| Crystal | Symmetry | Method | Remark | ΔE$_f$ [eV/atom] |
|---|---|---|---|---|
| Rh4ZnGe2 | P4/mmm | r2SCAN+SOC | doubtful: it includes the strain energy of another functional's geometry | -0.52 |
| Pt$_2$Ru$_4$NbTa | I4/mmm | SevenNet-0 (machine-learned potential) | - | -0.41 |
| Ga$_3$Mg$_6$SiGe$_2$ | C2 | PET-OMat-S (machine-learned potential) | - | -0.13 |
| BeMg$_6$Se$_3$Te$_4$ | R3m | GGA-PBEsol | - | -0.89 |
| BaCdSn | Imm2 | r2SCAN+SOC | doubtful: it includes the strain energy of another functional's geometry | -0.60 |
| Si$_2$Te$_3$S | Cm | rVV10 | - | -0.13 |
| AlPSnS | P3m1 | PET-OMat-S+D3(BJ) (machine-learned potential) | - | -0.41 |
| TiCs$_2$Se$_3$ | Cmcm | HSE | - | -1.43 |